First-principles data

compound  space group  case  functional  result
NaGaIn2F6  R-3m, no. 166  -  HSE06  frequency of the lowest Γ-point optical mode (negative values denote imaginary frequencies) 23.26 cm⁻¹
Ga4PAs2Sb  P-4m2, no. 115  -  LDA  frequency of the lowest Γ-point optical mode (negative values denote imaginary frequencies) 48.54 cm⁻¹
HfMnAu4  P4/mmm, no. 123  at 8 GPa  HSE06  frequency of the lowest Γ-point optical mode (negative values denote imaginary frequencies) 68.49 cm⁻¹
HgZn4Se3Te2  Imm2, no. 44  -  r²SCAN  frequency of the lowest Γ-point optical mode (negative values denote imaginary frequencies) 21.74 cm⁻¹; mean κ_lat (T = 300 K) 2.222 W/(m K); directionally averaged lattice thermal conductivity at room temperature without isotope scattering 2.272 W/(m K)
Zr2TiPt3GeSi2  Imm2, no. 44  +0.75% shear strain between [010] and [001]  GGA-PBEsol  frequency of the lowest Γ-point optical mode (negative values denote imaginary frequencies) 93.98 cm⁻¹; average electronic part of the relative permittivity 17.31; static refractive index n(0) averaged over directions 4.160
In2B2PSb3  P3m1, no. 156  -  GGA-PBEsol  frequency of the lowest Γ-point optical mode (negative values denote imaginary frequencies) 26.01 cm⁻¹
InCu2Sn4  R-3m  -1% biaxial strain in the (11-20) plane  PET-OMAD-S (machine-learned potential)  frequency of the lowest Γ-point optical mode (negative values denote imaginary frequencies) 52.94 cm⁻¹
BaCaMg  I4mm, no. 107  +2% biaxial strain in the (110) plane  PET-OMat-S (machine-learned potential)  frequency of the lowest Γ-point optical mode (negative values denote imaginary frequencies) 83.69 cm⁻¹